In2BiO5 [C2/c] by AM05 -> electronic DOS in a window of about ±0.4 eV centered on the Fermi energy 0.266 states/eV per atom